First-principles data

According to r2SCAN meta-GGA, FeB-type LaSi has an e-ph coupling constant of 0.510 and a mean free path le of conduction electrons at 300 K of 3.124 nm.